At the r²SCAN level, monoclinic NbHf₃O₈ [P2/m] (uniaxial strain ε = +1% along [010]) shows a unit cell dimension a of 4.817 angstrom, a unit-cell edge length b of 3.195 angstrom, a unit cell dimension c of 9.608 angstrom, a crystallographic density Dx of 8.492 g/cc, a mean nearest-neighbour (NN) spacing of 2.058 angstrom and a d_min(Hf–first shell) of 2.061 angstrom.

At the GGA-PBE level, Rb2Sn2H5Br [P4/mmm] (at 4 GPa) shows a unit cell dimension a of 4.388 angstrom, a unit cell dimension c of 9.995 angstrom, a crystallographic density Dx of 4.256 g/cc, a mean nearest-neighbour (NN) spacing of 2.388 angstrom, a d_min(Sn–first shell) of 2.015 angstrom and a maximum distance from Sn to its first-shell neighbors of 2.194 angstrom.

According to GGA-PBEsol, ilmenite zinc metastannate (under biaxial strain of +0.5% in the (0001) plane) has a unit cell dimension a of 5.342 angstrom, a unit cell dimension c of 13.98 angstrom, a crystallographic density Dx of 6.695 g/cc, a mean nearest-neighbour (NN) spacing of 2.037 angstrom, a d_min(Sn–first shell) of 2.054 angstrom and a maximum distance from Sn to its first-shell neighbors of 2.131 angstrom. As measured, unstrained ZnSnO3 (ilmenite, R-3) has a = 5.284, c = 14.091 Å (powder X-ray diffraction).

According to r²SCAN+rVV10, Ge2C3 [R3m] has a unit cell dimension a of 2.873 angstrom, a unit cell dimension c of 46.78 angstrom, a crystallographic density Dx of 5.402 g/cc, a mean nearest-neighbour (NN) spacing of 1.773 angstrom, a d_min(Ge–first shell) of 1.859 angstrom and a maximum distance from Ge to its first-shell neighbors of 2.502 angstrom.

According to r²SCAN, In2Al8P5Sb5 [Cm] (+3% uniaxial strain along [010]) has a unit cell dimension a of 21.70 angstrom, a unit-cell edge length b of 4.286 angstrom, a unit cell dimension c of 11.58 angstrom, a crystallographic density Dx of 3.870 g/cc, a mean nearest-neighbour (NN) spacing of 2.476 angstrom and a d_min(In–first shell) of 2.568 angstrom.

According to GGA-PBE, cubic PZO (at 12 GPa) has a unit cell dimension a of 4.096 angstrom, a crystallographic density Dx of 8.373 g/cc, a mean nearest-neighbour (NN) spacing of 2.217 angstrom, a d_min(Pb–first shell) of 2.896 angstrom, a maximum distance from Pb to its first-shell neighbors of 2.896 angstrom and a ΔV/V of -6.427 %. Measurements on PbZrO3 (cubic perovskite, Pm-3m) at ambient pressure find a density of 7.9826 g/cm³ (520 K, X-ray density from lattice constant). Measurements on PbZrO3 (cubic perovskite, paraelectric, Pm-3m) at ambient pressure find a = 4.16 Å (523 K).

According to GGA-PBE, orthorhombic Ir₅CoAl₆ [Cmmm] (uniaxial strain ε = -1% along [100]) has a unit cell dimension a of 4.199 angstrom, a unit-cell edge length b of 12.75 angstrom, a unit cell dimension c of 5.995 angstrom, a crystallographic density Dx of 12.23 g/cc, a mean nearest-neighbour (NN) spacing of 2.563 angstrom and a d_min(Co–first shell) of 2.551 angstrom.

At the GGA-PBEsol level, rhombohedral HfWCSi [R3m] (uniaxial strain ε = +1% along [11̄00]) shows a unit cell dimension a of 3.214 angstrom, a unit cell dimension c of 18.94 angstrom, a crystallographic density Dx of 11.90 g/cc, a mean nearest-neighbour (NN) spacing of 2.277 angstrom, a d_min(Si–first shell) of 2.606 angstrom and a maximum distance from Si to its first-shell neighbors of 2.838 angstrom.

At the GGA-PBEsol level, orthorhombic ordered CsPbCl₂.₅Br₀.₅ [Cmmm] shows a unit cell dimension a of 11.24 angstrom, a unit-cell edge length b of 11.55 angstrom, a unit cell dimension c of 5.588 angstrom, a crystallographic density Dx of 4.294 g/cc and a mean nearest-neighbour (NN) spacing of 2.986 angstrom.

At the GGA-PBEsol level, ScBi2FeO6 [R3] (-1.2% biaxial strain in the (0001) plane) shows a unit cell dimension a of 5.576 angstrom, a unit cell dimension c of 14.23 angstrom, a crystallographic density Dx of 7.994 g/cc, a mean nearest-neighbour (NN) spacing of 2.053 angstrom, a d_min(Sc–first shell) of 2.028 angstrom and a maximum distance from Sc to its first-shell neighbors of 2.172 angstrom.

According to GGA-PBE, tetragonal Fe₉Pt₂Ni [P4/mmm] (remark: doubtful) has a unit cell dimension a of 4.003 angstrom, a unit cell dimension c of 9.439 angstrom and a mean bond length between the Ni site and its 12 nearest neighbours of 2.598 angstrom.

At the PBE+U level, orthorhombic Na₂CrV₂O₈ [Pba2] shows a unit cell dimension a of 8.938 angstrom, a unit-cell edge length b of 8.976 angstrom and a unit cell dimension c of 5.285 angstrom.

At the GGA-PBE level, orthorhombic Zr₃WRu₂Si₃ [Amm2] (under biaxial strain of +1.5% in the (001) plane) shows a unit cell dimension a of 3.588 angstrom, a unit-cell edge length b of 12.06 angstrom, a unit cell dimension c of 6.893 angstrom, a crystallographic density Dx of 8.280 g/cc, a mean nearest-neighbour (NN) spacing of 2.606 angstrom and a d_min(Ru–first shell) of 2.467 angstrom.

At the GGA-PBE level, hexagonal tungsten disilicide shows a unit cell dimension a of 4.615 angstrom, a unit cell dimension c of 6.646 angstrom, a crystallographic density Dx of 9.754 g/cc and a mean nearest-neighbour (NN) spacing of 2.579 angstrom. When it is measured, a = 4.614, c = 6.414 Å (CrSi2 type, hexagonal, 300 K) and the density is 10.12 g/cm³ (CrSi2 type (C40), X-ray density).

At the r²SCAN level, SnGe2O6 [C222] shows a unit cell dimension a of 5.480 angstrom, a unit-cell edge length b of 9.826 angstrom, a unit cell dimension c of 6.135 angstrom, a crystallographic density Dx of 3.619 g/cc, a mean nearest-neighbour (NN) spacing of 1.753 angstrom and a d_min(Sn–first shell) of 1.927 angstrom.

According to GGA-PBEsol, hexagonal InAlO₃ [P6₃/mmc] (at 1.5 GPa) has a unit cell dimension a of 3.248 angstrom, a unit cell dimension c of 11.88 angstrom, a crystallographic density Dx of 5.810 g/cc, a mean nearest-neighbour (NN) spacing of 1.935 angstrom, a d_min(Al–first shell) of 1.875 angstrom and a maximum distance from Al to its first-shell neighbors of 1.879 angstrom.

At the GGA-PBE level, Cd6S3Se2Te [P3m1] (+1.5% biaxial strain in the (0001) plane) shows a unit cell dimension a of 4.389 angstrom, a unit cell dimension c of 20.96 angstrom, a crystallographic density Dx of 5.015 g/cc, a mean nearest-neighbour (NN) spacing of 2.625 angstrom, a d_min(Se–first shell) of 2.670 angstrom and a maximum distance from Se to its first-shell neighbors of 2.691 angstrom.

At the GGA-PBEsol level, orthorhombic MnFe₃Pt₂Ni₂ [Pmmm] shows a unit cell dimension a of 3.561 angstrom, a unit-cell edge length b of 3.717 angstrom, a unit cell dimension c of 7.479 angstrom, a crystallographic density Dx of 12.24 g/cc and a mean nearest-neighbour (NN) spacing of 2.539 angstrom.

At the GGA-PBEsol level, CsLiSnN2 [P-4m2] (+0.5% biaxial strain in the (001) plane) shows a unit cell dimension a of 3.763 angstrom, a unit cell dimension c of 6.754 angstrom, a crystallographic density Dx of 4.976 g/cc, a mean nearest-neighbour (NN) spacing of 2.303 angstrom, a d_min(Cs–first shell) of 3.062 angstrom and a maximum distance from Cs to its first-shell neighbors of 3.763 angstrom.

According to GGA-PBE, IrCo3 [Cmc21] has a unit cell dimension a of 8.292 angstrom, a unit-cell edge length b of 5.134 angstrom, a unit cell dimension c of 4.494 angstrom, a crystallographic density Dx of 12.81 g/cc, a mean nearest-neighbour (NN) spacing of 2.524 angstrom and a d_min(Co–first shell) of 2.522 angstrom.

At the GGA-PBEsol level, HfNF [F-43m] (-3.6% uniaxial strain along [111]) shows a unit cell dimension a of 5.117 angstrom, a crystallographic density Dx of 10.50 g/cc, a mean nearest-neighbour (NN) spacing of 2.158 angstrom, a d_min(Hf–first shell) of 2.133 angstrom, a maximum distance from Hf to its first-shell neighbors of 2.243 angstrom and an avg. transverse strain εT of 1.500 %.

According to GGA-PBEsol, cubic MgTe (magnesium telluride) [F4̄3m] has a unit cell dimension a of 6.440 angstrom, a crystallographic density Dx of 3.777 g/cc, a mean nearest-neighbour (NN) spacing of 2.789 angstrom and a d_min(Mg–any atom) of 2.789 angstrom. Experimentally, MgTe (F-43m) has a = 6.42 Å (zincblende). Experimentally, MgTe (wurtzite, P63mc) has a density of 3.85 g/cm³.

At the GGA-PBEsol level, TaMnFe [Amm2] shows a unit cell dimension a of 7.829 angstrom, a unit-cell edge length b of 4.711 angstrom, a unit cell dimension c of 8.118 angstrom, a crystallographic density Dx of 12.94 g/cc, a mean nearest-neighbour (NN) spacing of 2.451 angstrom and a d_min(Mn–first shell) of 2.271 angstrom.

According to PBE+D3(BJ), trigonal NbSeTe [P3m1] has a unit cell dimension a of 3.522 angstrom, a unit cell dimension c of 25.64 angstrom, a crystallographic density Dx of 7.222 g/cc, a mean nearest-neighbour (NN) spacing of 2.675 angstrom, a d_min(Se–first shell) of 2.597 angstrom and a maximum distance from Se to its first-shell neighbors of 2.624 angstrom.